HSE06 run on BiIn2IrO8 (space group Cmmm, orthorhombic) finished: largest magnitude of the magnetisation integrated over one Ir-centred atomic sphere = 0.89 μB, largest magnitude of the magnetisation integrated over one O-centred atomic sphere = 0.18 μB